ThWB4 (space group Cmmm) by r2SCAN → shear modulus G 200 GPa, elastic modulus (E) 467 GPa, Poisson's ratio 0.17, density ρ 11.2 g/cc, incompressibility K 235 GPa, universal elastic anisotropy (A_U) 0.15; vs experiment: density 11.25 g/cm³ (X-ray density, X-ray diffraction)
Y6BiAs2Se3 (space group C2/m) by r2SCAN+rVV10 → shear modulus G 49.0 GPa, elastic modulus (E) 122 GPa, Poisson's ratio 0.24, density ρ 6.20 g/cc, incompressibility K 77.8 GPa, universal elastic anisotropy (A_U) 0.93
La2SbS5 (space group Pbam) by r2SCAN → shear modulus G 40.6 GPa, elastic modulus (E) 104 GPa, Poisson's ratio 0.28, density ρ 5.05 g/cc, incompressibility K 75.2 GPa, universal elastic anisotropy (A_U) 0.43
K2RaSnTe4 (space group I-42m) by r2SCAN+rVV10 → shear modulus G 6.2 GPa, elastic modulus (E) 16.8 GPa, Poisson's ratio 0.36, density ρ 5.13 g/cc, incompressibility K 20.3 GPa, universal elastic anisotropy (A_U) 3.9